DFT results

FeLuNO (space group No. 123), spins up-down-up-down / HISS / maximum site-projected spin moment: 3.575 μ_B / energy difference E − E(ferromagnetic start): 0.048 meV per Fe atom